Simulation summary

| Formula | Functional | Remark | Computed insulator bandgap E_g [eV] |
|---|---|---|---|
| a-Nb0.9Al0.1O2.4/Ge heterojunction | dielectric-dependent PBE0 | a learned potential made the glass; this method failed its lab check | 5.354 |
| amorphous Ta0.7Y0.3O1.6N0.4 on GaN | dielectric-dependent PBE0 | a learned potential made the glass | 4.473 |
| a-Ga0.6Zr0.4O1.7/Si heterojunction | dielectric-dependent PBE0 | a learned potential made the glass; this method failed its lab check | 5.289 |
| a-HfTiO4/Ge heterojunction | dielectric-dependent PBE0 | a learned potential made the glass; this method failed its lab check | 5.127 |
| a-CaMgO2/MoS2 monolayer heterojunction | dielectric-dependent PBE0 | a learned potential made the glass; this method failed its lab check | 5.274 |
| a-Al0.9Ta0.1O1.6/GaN heterojunction | dielectric-dependent PBE0 | a learned potential made the glass | 7.155 |
| a-B0.8Sc0.2O1.5/GaAs heterojunction | dielectric-dependent PBE0 | a learned potential made the glass; this method failed its lab check | 8.784 |
| a-Ti0.6Si0.4O2/Si heterojunction | dielectric-dependent PBE0 | a learned potential made the glass; this method failed its lab check | 6.119 |